{"formula": "tetragonal Rh2Si2Y", "sg": "I4/mmm", "case": "single-crystalline, (110) top surface, in-plane current with I ⟂ [1-10], specularity parameter p = 0 at all surfaces", "xc": "r2SCAN + a Boltzmann size-effect model", "remark": "not checked against measurements; its bulk resistivity comes from a calculation that missed its lab check", "resistivity of a 5 nm wide square wire at 295 K [μΩ cm]": 29.0, "resistivity of a 10 nm wide square wire at 295 K [μΩ cm]": 20.2, "resistivity of a 20 nm wide square wire at 295 K [μΩ cm]": 15.9}
{"formula": "gas-phase reaction Os(CO)4 → Os(CO)3 + CO", "xc": "a collision-limit estimate on ωB97M(2)//PBE0-D3(BJ)", "remark": "not checked against measurements", "log10 of the upper limit to the high-pressure-limit rate constant (s⁻¹) at 200 °C": -3.6, "log10 of the upper limit to the high-pressure-limit rate constant (s⁻¹) at 300 °C": 0.2, "log10 of the upper limit to the high-pressure-limit rate constant (s⁻¹) at 400 °C": 2.9}
{"formula": "cubic Al2Au", "sg": "Fm-3m", "case": "native Al interstitial (Al(i))", "xc": "r2SCAN + transition-state theory with r2SCAN vibrations", "remark": "this method missed its lab check on diffusion in compounds", "base-10 logarithm of the defect diffusivity in cm²/s at 300 °C": -12.1}
{"formula": "L12 Al3Sc", "case": "Sc-site Ta (TaSc)", "xc": "RPBE", "remark": "not checked against measurements", "isotropic elastic dipole (positive for lattice expansion) [eV]": -3.8}